Crystal; System; Method; Remark; Result
C2/m β-Ga2O3 with 2.5% W substitution on the Ga sublattice (9.5×10²⁰ dopants/cm³); r2SCAN cell dimensions of the dopant-free crystal, periodic neutral dopants on 6-coordinate sites with O ligands, spin-orbit effects excluded; LAK on r2SCAN geometries; "not checked against measurements; dopant states pin the Fermi level, so the carrier count is an estimate"; "calculated mean in-gap impurity-band position ⟨EIB⟩ − E_VBM (majority spin) 2.95 eV; calculated in-gap impurity band minimum above the VBM (majority spin) 2.93 eV; calculated E_top − E_VBM of the majority-spin in-gap impurity band 2.95 eV; electron occupancy of the in-gap impurity band in the majority-spin channel 100 %; fraction of the majority-spin in-gap impurity band localized on W 80 %; total projected weight on W's neighbors of the in-gap impurity states in the majority spin channel 9 %"
one rhodium atom on an unsupported, defect-free monolayer of 1H-MoS2; -; r2SCAN+rVV10; this method missed its lab check; "E_ads at the most favorable site, referenced to the isolated atom, positive for binding 2.98 eV; transition-state energy for penetration relative to the free atom 1.13 eV; most favourable site energy per Rh atom relative to bulk Rh 2.80 eV; transition-state energy for passing through the sheet, relative to bulk Rh 6.92 eV"